Calculated properties

At the LAK on r²SCAN geometries level, a Zn atom (neighbours O at 1.85, 1.87 and 1.96 Å; nearest metal Zn at 2.94 Å; 2.37 Å from the defect) at an O vacancy (charge +2; the missing O was bonded to 4 Zn; nearest metals Zn at 1.9 Å, Zn at 2.2 Å, Zn at 2.4 Å, Zn at 2.7 Å and Zn at 2.9 Å) in In-Ga-Zn oxide (amorphous, 1:1:2 metal atomic ratio) (remark: such values missed their lab check; a learned potential made the glass) shows a quadrupole coupling C_Q of ⁶⁷Zn of 52.5 MHz and a field-gradient asymmetry η of 0.44.

According to HSE06 on r²SCAN geometries, a Zn atom (bonded to 4 O; 3.77 Å from the defect) at interstitial H (charge +1; as a hydroxyl; nearest metals Zn at 2.5 Å, Ga at 2.5 Å, Zn at 2.5 Å, Zn at 2.6 Å and Zn at 2.7 Å) in amorphous GaZnO_x (Ga/Zn = 1/5) (remark: such values missed their lab check; a learned potential made the glass) has a quadrupole coupling C_Q of ⁶⁷Zn of -16.9 MHz.

At the LAK on r²SCAN geometries level, a Zn atom (bonded to 4 O; 2.31 Å from the defect) at interstitial H (charge -1; as a hydroxyl; nearest metals Zn at 2.3 Å, Zn at 2.3 Å, Zn at 2.5 Å, Zn at 2.6 Å and Zn at 2.8 Å) in In-Ga-Zn oxide (amorphous, 2:1:3 metal atomic ratio) (remark: such values missed their lab check; a learned potential made the glass; metals trap two of the electrons, and in HSE06 such forms are almost never as stable as charge +1; includes a lasting rearrangement of the glass) shows a quadrupole coupling C_Q of ⁶⁷Zn of -23.0 MHz.

According to HSE06 on r²SCAN geometries, a Zn atom (bonded to 4 O; 2.76 Å from the defect) at two interstitial H from a split H2 (charge 0; as one H on metal and a hydroxyl; the metals nearest to either H are Ga at 1.6 Å, Ga at 2.4 Å, Ga at 2.5 Å, Zn at 2.8 Å and Ga at 3.0 Å) in amorphous GaZnO_x (Ga/Zn = 5/1) (remark: such values missed their lab check; a learned potential made the glass; the sign means little, as η is near 1) has a quadrupole coupling C_Q of ⁶⁷Zn of -12.9 MHz.

According to DFT-r2SCAN, a Zn atom (bonded to 4 O; 2.61 Å from the defect) at an O vacancy with one H 2.9 Å away (charge -1; as H on metal; the missing O was bonded to 1 Ga and 2 Zn; the metals nearest to the vacant site are Ga at 1.5 Å, Zn at 1.7 Å, Zn at 1.8 Å, Zn at 2.7 Å and Ga at 3.3 Å) in In-Ga-Zn oxide (amorphous, 1:3:6 metal atomic ratio) (remark: such values missed their lab check; a learned potential made the glass; metals trap two of the electrons, and in HSE06 such forms are almost never as stable as charge +1) has a quadrupole coupling C_Q of ⁶⁷Zn of 28.2 MHz and a field-gradient asymmetry η of 0.24.

According to HSE06 on r²SCAN geometries, a Zn atom (bonded to 4 O; 3.69 Å from the defect) at an O vacancy (charge 0; the missing O was bonded to 2 In and 1 Zn; nearest metals Zn at 1.2 Å, In at 1.9 Å, In at 2.1 Å, Zn at 3.2 Å and Zn at 3.4 Å) in amorphous InZnO_x (In/Zn = 1/3) (remark: such values missed their lab check; a learned potential made the glass; the sign means little, as η is near 1) has a quadrupole coupling C_Q of ⁶⁷Zn of -24.4 MHz.

According to LAK on r²SCAN geometries, a Zn atom (neighbours O at 1.89, 2.00, 2.02 and 2.06 Å; nearest metal In at 2.98 Å; 3.1 Å from the defect) at an O vacancy (charge +2; the missing O was bonded to 2 In and 1 Ga; nearest metals In at 2.0 Å, Ga at 2.1 Å, In at 2.7 Å, Zn at 3.1 Å and Ga at 3.1 Å) in In-Ga-Zn oxide (amorphous, 4:1:1 metal atomic ratio) (remark: such values missed their lab check; a learned potential made the glass) has a quadrupole coupling C_Q of ⁶⁷Zn of 31.4 MHz and a field-gradient asymmetry η of 0.30.

At the HSE06 on r²SCAN geometries level, a Zn atom (bonded to 5 O; to 4 O without the defect; 2.52 Å from the defect) at interstitial H (charge +1; as a hydroxyl; nearest metals Zn at 2.4 Å, In at 2.5 Å, Zn at 2.5 Å, In at 2.9 Å and Zn at 3.1 Å) in amorphous InZnO_x (In/Zn = 2/1) (remark: such values missed their lab check; a learned potential made the glass) shows a quadrupole coupling C_Q of ⁶⁷Zn of -27.2 MHz.

At the r²SCAN with semicore states level, a Zn atom (bonded to 4 O at 1.88 to 2.13 Å) in In-Ga-Zn oxide (amorphous, 3:1:1 metal atomic ratio) (defect-free, melt-quenched sample 8) (remark: such values missed their lab check; a learned potential made the glass; the sign means little, as η is near 1) shows a quadrupole coupling C_Q of ⁶⁷Zn of 27.3 MHz.

According to LAK on r²SCAN geometries, a Zn atom (bonded to 4 O; 3.53 Å from the defect) at an O vacancy holding one H (charge -1; as H on metal; the missing O was bonded to 2 In and 2 Zn; nearest metals In at 1.6 Å, In at 2.0 Å, Zn at 2.1 Å, Zn at 3.2 Å and Zn at 3.5 Å) in In-Ga-Zn oxide (amorphous, 5:1:3 metal atomic ratio) (remark: such values missed their lab check; a learned potential made the glass; metals trap two of the electrons, and in HSE06 such forms are almost never as stable as charge +1) has a quadrupole coupling C_Q of ⁶⁷Zn of 28.8 MHz.

According to HSE06 on r²SCAN geometries, a Zn atom (bonded to 4 O; to 5 O without the defect; 2.79 Å from the defect) at an O vacancy (charge +2; the missing O was bonded to 1 In and 2 Zn; nearest metals In at 2.2 Å, Zn at 2.7 Å, Zn at 2.8 Å, Zn at 2.8 Å and Zn at 3.0 Å) in In-Ga-Zn oxide (amorphous, 5:1:6 metal atomic ratio) (remark: such values missed their lab check; a learned potential made the glass; includes a lasting rearrangement of the glass; the sign means little, as η is near 1) has a quadrupole coupling C_Q of ⁶⁷Zn of -28.2 MHz.

According to HSE06 on r²SCAN geometries, a Zn atom (bonded to 4 O; 3.69 Å from the defect) at an O vacancy (charge 0; the missing O was bonded to 2 Ga and 1 Zn; nearest metals Ga at 1.2 Å, Ga at 1.7 Å, Zn at 2.7 Å, Ga at 3.1 Å and Zn at 3.3 Å) in amorphous GaZnO_x (Ga/Zn = 1/1) (remark: such values missed their lab check; a learned potential made the glass) has a quadrupole coupling C_Q of ⁶⁷Zn of 27.1 MHz.